the dissociation of adsorbed SiBr₂(CH₃)₂ into adsorbed SiBr(CH₃)₂ and Br on W(110) was studied in RPBE//rev-vdW-DF2 (remark: not checked against measurements), where its reaction energy with each species adsorbed separately equals 0.51 eV.
Within RPBE//rev-vdW-DF2, the reaction CH2NH* → CH2N* + H* on Cu(111) (remark: not checked against measurements) is found to have a reaction energy with each species adsorbed separately of 0.43 eV.